Calculations on ScAlN2 (space group P3m1) (at 12 GPa) with DFT-PBE yield a change in volume of -6.713 %.

Calculations on Ir6ScBaSi4 (space group No. 191) (at 12 gigapascals) with DFT-PBEsol yield a change in volume of -5.113 %.

Calculations on Pb3Sn (space group No. 156) (at 1.5 gigapascals) with DFT (LDA) yield a change in volume of -3.714 %.

With DFT (r2SCAN), we obtain for Co8SiGe3 (space group P-6m2) (at 5 GPa) a change in volume of -2.036 %.

Calculations on PtIr3Cu6 (space group No. 187) (at 8 gigapascals) with DFT-PBEsol yield a change in volume of -3.192 %.

With DFT-PBEsol, we obtain for ZrAl2SrO6 (space group No. 155) (at 8 gigapascals) a change in volume of -3.879 %.

Calculations on Al5AuW2 (space group No. 123) (at 5 gigapascals) with DFT-PBE yield a change in volume of -2.985 %.

With DFT-PBE, we obtain for SnTi2Ba3O9 (space group No. 123) (at 4 gigapascals) a change in volume of -2.435 %.

With PBE+D3(BJ), we obtain for Bi2Sb2S3Se3 (space group No. 160) (at 4 gigapascals) a change in volume of -7.555 %.

With rev-vdW-DF2, we obtain for TiWSeTe3 (space group No. 156) (at 2 gigapascals) a change in volume of -5.383 %.

With DFT-PBE, we obtain for Sn3Si3C4Ge2 (space group P3m1) (at 10 GPa) a change in volume of -8.649 %.

Calculations on HgPSe2 (space group No. 166) (at 1.5 gigapascals) with DFT-PBE yield a change in volume of -2.460 %.